Computed values

Q: What does r2SCAN+rVV10 with HSE06 band edges give for Ge-site Ni in ordered GeSe0.25S0.75 (P-1) (ordered alloy, Wyckoff position 2i, coordinated by 3 S at an average distance of 2.44 Å) (remark: less sure for a partly filled d or f shell; this method missed its lab check)?
A: The transition level above valence band (0/-1) is 0.57 eV, the transition level below conduction band (0/-1) is 1.05 eV, the transition level above valence band (-1/-2) is 1.25 eV and the transition level below conduction band (-1/-2) is 0.37 eV.